* a-InGaZnO4 (cooling rate 3 K/ps), In atom (bonded to 6 O; 3.72 Å from the defect) at interstitial H (charge -1; as H on metal; nearest metals Zn at 1.8 Å, In at 1.9 Å, Zn at 2.5 Å, In at 3.4 Å and Zn at 3.5 Å): r2SCAN meta-GGA (remark: such values missed their lab check, which had only other elements; a learned potential made the glass; usually not the lowest form at this charge; includes a lasting rearrangement of the glass) quadrupole coupling C_Q of ¹¹⁵In -166 MHz, field-gradient asymmetry η 0.57